First-principles data

At the PET-OMat-S+D3(BJ) (machine-learned potential) level, MgCdSn2P4 in I-4, No. 82 (remark: without LO-TO splitting) shows a highest optical phonon frequency at Γ of 371 1/cm.
At the PET-OMat-S (machine-learned potential) level, ScMoCr4 in F-43m, No. 216 shows a Hill shear modulus of 67.11 GPa, a modulus of elasticity (Hill average) of 180.5 GPa, an elastic tensor component C11 of 270.9 GPa, an elastic tensor component C12 of 155.1 GPa, an elastic tensor component C44 of 74.07 GPa and an isotropic Poisson ratio (VRH) of 0.345.